Calculated properties

r2SCAN run on Mg4Hf4Sb3As (space group Amm2) finished: volume = 22.3 Å³/atom
r2SCAN run on beta′-Mg9Si5, nickel substitutional on magnesium (11-fold site), 1/18 substitution finished: density of states within about 0.4 eV of the Fermi level = 0.237 states/eV per atom
HSE06 run on ScBi2SbSe6, phosphorus substitutional on selenium (site 2 of 6) in a sheet, 1/24 substitution (remark: doubtful) finished: work function = 6.10 eV
r2SCAN run on Ti2VSi6 (space group C222), (001) surface, 6.5 Å film finished: surface energy = 1.97 J/m2
rVV10 run on Ta2NbWS8 (space group Pmm2), neutral antisite tungsten on the tantalum sublattice (site 1 of 2), supercell size: 24 atoms, reference: pure elements finished: formation energy = 0.79 eV
optB88-vdW run on Ba2SrZn2Ga2 (space group R-3m), (11-20) surface, 9.0 Å film finished: density of states within about 0.2 eV of the Fermi level = 0.810 states/eV per atom
r2SCAN run on In2B2As3Sb(010) (space group Cm), film 3.7 angstroms in thickness finished: surface energy = 0.32 J/m2
r2SCAN run on ZrAuGa2 (space group P4/mmm) finished: density of states within about 0.4 eV of the Fermi level = 0.361 states/eV per atom
SevenNet-0 (machine-learned potential) run on TiNb2 (space group Cmcm) (remark: doubtful: it relaxed to a cell whose proportions differ from the given one's by over 8%) finished: volume = 17.8 Å³/atom
r2SCAN run on MgRh2Si (space group Cmcm), (001) surface, 14.0 Å film finished: density of states within about 0.2 eV of the Fermi level = 0.453 states/eV per atom
PBEsol run on CdTe(001) (space group Pnma), film 15.3 angstroms in thickness finished: surface energy = 0.19 J/m2
HSE06 run on ScSe2 (space group C2/m), (001) surface, 10.4 Å film finished: electron affinity = 3.94 eV
SCAN run on SrMg2ScAu4 (space group R-3m) finished: density of states within about 0.4 eV of the Fermi level = 0.511 states/eV per atom
r2SCAN run on Sr2Ca6Ir (space group Fm-3m), Pd substituting for Ir, 1 in 4 finished: lattice constant a = 11.44 Å, mean distance from the doped site to its 6 nearest neighbours = 2.849 Å, change in volume per atom = 0.165 %
HSE06 run on SrAg2SiTe4 (space group I222), antimony substitutional on silicon, 1/4 substitution finished: calculated widest gap near the Fermi level = 0.562 eV, calculated gap between filled and empty levels = 0.000 eV
HSE03+SOC run on In2SeS (space group P2/m) finished: calculated band gap = 1.02 eV
HSE06 run on AlB2-type ThSi2(11-20), film 12.3 angstroms in thickness (remark: doubtful: it includes the strain energy of another functional's geometry) finished: surface energy = 0.94 J/m2
HSE06 run on TiB2 (space group P-3m1) finished: density of states within about 0.4 eV of the Fermi level = 0.107 states/eV per atom
AM05 run on MgCu2SnSe4 (space group P-42m) (remark: doubtful: it includes the strain energy of another functional's geometry) finished: formation energy = -0.49 eV/atom
AM05 run on RbAg3Se2 (space group P-3m1) finished: electron effective mass = 0.38 m_e
WC run on CaBi2O4(001) (space group C2/m), film 6.1 angstroms in thickness finished: calculated smallest direct gap = 2.479 eV
optB88-vdW run on LaY5Bi6(010) (space group C2/m), film 6.7 angstroms in thickness finished: density of states within about 0.2 eV of the Fermi level = 0.617 states/eV per atom
r2SCAN+rVV10 run on TaWMo2Se8 (space group P-6m2), bismuth substitutional on molybdenum, 1/6 substitution finished: density of states within about 0.4 eV of the Fermi level = 0.280 states/eV per atom
PBEsol run on MgAuZn2(100) (space group I-4m2), film 10.1 angstroms in thickness finished: surface energy = 1.07 J/m2